Calculated properties

At the r2SCAN meta-GGA level, the rhombohedral SnGe3 (11-20) surface in R3m (8.3 Å film, hydrogen-capped) shows a surface energy referenced to the bulk and molecular H2 of 0.329 J m-2.